Computed values

BaCu2P4 (I4/mmm); HSE; electronic density of states near the Fermi level (within about 0.2 eV): 0.270 states/eV per atom; VRH shear modulus G: 34.51 GPa; isotropic Young's modulus in the Voigt–Reuss–Hill (VRH) scheme: 90.41 GPa; ν (Hill average): 0.310; isotropic aggregate VP: 5.102 km/s; isotropic aggregate VS: 2.678 km/s
tetragonal GaSrP (P4/nmm); r2SCAN+rVV10; electronic density of states near the Fermi level (within about 0.2 eV): 0.173 states/eV per atom